DFT results

Calculations on Zn incorporated on the Si sublattice in Nb5Si2P (Fmmm) (substitution level 1/8) with PBEsol yield a substitution energy of 1.29 eV.

Calculations on Mg11AuZn2Ga2 (P1) (far pair) with HSE06 yield a density of states within about 0.4 eV of the Fermi level of 0.323 states/eV per atom.

With rev-vdW-DF2, we obtain for I substituting for Se (site 2 of 4) in 4Hc-TaSe2 (P63mc) (1 in 24) (remark: doubtful: it includes the strain energy of another functional's geometry) a substitution energy of 0.09 eV.

Calculations on the Ta2Nb5Co6 (10-11) surface (R-3m) (12.6 Å slab) with r²SCAN yield a surface energy of 3.05 J/m2.

With WC, we obtain for Bi incorporated on the Sb sublattice (13-fold site) in Ti2Fe3Sb2 (R3m) (substitution level 1/8) a calculated widest gap near the Fermi level of 0.595 eV and a calculated gap between filled and empty levels of 0.595 eV.

With r²SCAN, we obtain for Sn incorporated on the Ga sublattice (site 5 of 5) in ScGa5Al2N8 (Cm) (substitution level 1/10) a lattice constant a of 21.62 Å, a lattice constant b of 3.230 Å, a lattice constant c of 5.611 Å, a mean distance from the doped site to its 4 nearest neighbours of 2.113 Å and a change in volume per atom of 2.959 %.

With MS1, we obtain for a neutral Ge-on-vanadium antisite defect in SrGeV2O8 (P-3) (36 atoms per supercell) a net spin moment of the cell of 0.998 μB and a largest spin moment on one atom of 0.523 μB.

Calculations on the (11-20) surface of Mg8Ag6Sn (R-3) (8.0 Å film) with LDA (remark: doubtful) yield a density of states within about 0.2 eV of the Fermi level of 0.342 states/eV per atom.

Calculations on the Ru2Ir3Zn (110) surface (P4/mmm) (3.8 Å slab) with HSE06 yield a work function of 5.16 eV.

Calculations on Ba incorporated on the La sublattice (13-fold site) in La6CoTe2 (P31m) (substitution level 1/18) with r²SCAN (remark: doubtful: the cells may differ in a second way, such as a distortion that only some of them made, so their differences needn't come from the stated change) yield a lattice constant a of 8.811 Å, a lattice constant c of 4.125 Å, a mean distance from the doped site to its 13 nearest neighbours of 3.811 Å and a change in volume per atom of 1.915 %.

With PBEsol+DMFT, we obtain for the SrCoGe2 (11-20) surface (R-3m) (8.0 Å slab) a largest lasting moment of a d shell in the paramagnet of 0.580 μB, a largest instantaneous moment of a d shell of 1.459 μB and a mass enhancement of the quasiparticles of 1.500.

Calculations on a neutral missing Sc atom (site 4 of 5) in Sc12GaAl3 (P4/mmm) (pure-element reservoirs, 32-atom supercell) with HSE06 (remark: doubtful: it includes the strain energy of another functional's geometry) yield a formation energy of 1.11 eV.

With optB88-vdW, we obtain for Lu6IrO12 (R-3) a largest spin moment on one atom of 1.545 μB.

With WC, we obtain for the Zn2GeTe4 (101) surface (I-42m) (16.0 Å slab) an electron affinity of 4.16 eV.

With r²SCAN, we obtain for CsPS3 (Immm) a bulk modulus of 9 GPa.

With HSE06, we obtain for the (11-20) surface of TlCoBiCl6 (P312) (13.4 Å film) a surface energy of 0.09 J/m2.

Calculations on a neutral missing Ni atom (site 1 of 4) in La3YNi8 (Cm) (36 atoms per supercell) with r2SCAN+rVV10 yield a density of states within about 0.4 eV of the Fermi level of 0.656 states/eV per atom.

Calculations on SnGe5S3Te3 (P1) with HSE06 yield a calculated widest gap near the Fermi level of 0.677 eV and a calculated gap between filled and empty levels of 0.677 eV.

With r²SCAN, we obtain for the Fe3CoNi (110) surface (P4mm) (6.9 Å slab) a work function of 4.57 eV.

With PBEsol, we obtain for PtCu6 (I4/mmm) a calculated band gap of 0.00 eV.

With PBEsol, we obtain for Pb substituting for Al (site 1 of 2) in In4Al2P3As3 (P3m1) (1 in 8) (remark: doubtful: the moment doesn't fit the electron count, so bands are partly filled on this k-mesh) a calculated gap between filled and empty levels of 0.000 eV.

With BEEF-vdW, we obtain for In incorporated on the Mg sublattice (site 2 of 2) in Ba5CaMg4 (P4/mmm) (substitution level 1/16) (remark: doubtful: it includes the strain energy of another functional's geometry) a substitution energy of -0.85 eV.

With mBEEF, we obtain for CoSeBr (C2/m) (remark: doubtful) a hole mass (harmonic mean over directions) of 1.911 m_e.

Calculations on a neutral missing Ca atom in Ca2AuCu3Ge4 (P-4m2) (30 atoms per supercell) with r²SCAN yield a mean outward shift of the defect site's first shell of neighbours of -0.016 Å and a largest shift of a host atom of 0.060 Å.

With DD-RSH-CAM, we obtain for a neutral missing Ga atom (site 2 of 3) in In4Ga3AlP8 (Pm) (32 atoms per supercell) (remark: doubtful) a calculated widest gap near the Fermi level of 1.257 eV, a net spin moment of the cell of 0.250 μB and a largest spin moment on one atom of 0.059 μB.

With PBEsol, we obtain for Hf2Ti2N3 (C2/m) a calculated band gap of 0.00 eV.

Calculations on Sn incorporated on the Al sublattice in Y3AlO (R-3m) (substitution level 1/7) with r²SCAN yield a density of states within about 0.4 eV of the Fermi level of 0.626 states/eV per atom.

Calculations on the NiAgF2 (11-20) surface (R-3m) (4.4 Å slab) with HSE06 yield a work function of 3.21 eV.

Calculations on RhAuSn2 (P-3m1) with r2SCAN+rVV10 yield a density of states within about 0.2 eV of the Fermi level of 0.413 states/eV per atom and a mean Fermi velocity of 8.707 10⁵ m/s.

Calculations on a neutral missing Al atom in MgGaAlO4 (C2/m) (42 atoms per supercell) with TASK yield a net spin moment of the cell of 3 μB and a largest spin moment on one atom of 0.653 μB.

With r2SCAN+SOC, we obtain for Hf3RhS6 (R-3) a density of states within about 0.2 eV of the Fermi level of 0.481 states/eV per atom.

With SevenNet-l3i5 (machine-learned potential), we obtain for the (10-10) surface of CaAg2In (P63/mmc) (8.2 Å film) a surface energy of 0.71 J/m2.